Simulation summary

formula; case; theory; remark; BE(Ru 3d5/2) relative to the Fermi edge with single-line experimental calibration [eV]; ruthenium 3d5/2 core-electron binding energy shift (ΔCEBE) from the same level in the substrate [eV]; Ru 3d5/2 core-level shift excluding final-state screening, relative to the same line of the substrate [eV]; relaxation contribution to the Ru 3d5/2 chemical shift with respect to the substrate peak [eV]
Ru(0001), with a full layer of H in fcc hollows; "surface Ru atom (bonded to 3 H and 9 Ru, and to B of the adsorbate; 0.1 Å above the adsorbate-free surface's top heavy atom; one of 3 alike) beside intact adsorbed BH3, coverage 0.99 per nm²"; r2SCAN ΔSCF on r2SCAN+rVV10 geometries; "its lab check passed, but had no case like this; a bond of the surface opens"; 280.07; 0.08; 0.03; 0.05